SrUO3 (space group Pnma), (100) surface by DFT (r2SCAN) → surface formation energy 0.8 J/m^2
PdPb2 (space group I4/mcm), (100) surface by DFT (r2SCAN) → surface formation energy 0.5 J/m^2
Li3GdAs2 (space group P-3m1, trigonal), (01-13) face by DFT (r2SCAN) → surface formation energy 0.8 J/m^2
CdZnSi2As4 (space group I-4, tetragonal), (110) face by r2SCAN+rVV10 → surface formation energy 0.8 J/m^2
Hf2Nb2C3 (space group C2/m, monoclinic), (31-1) face by DFT (r2SCAN) → surface formation energy 2.1 J/m^2
ZrMoN (space group P4/nmm, tetragonal), (001) face by DFT (r2SCAN) → surface formation energy 1.5 J/m^2
MgPd2 (space group Pnma), (001) surface by DFT (r2SCAN) → surface formation energy 1.5 J/m^2
Pb2GeTe2Se2 (space group P21/m), (010) surface by r2SCAN+rVV10 → surface formation energy 0.3 J/m^2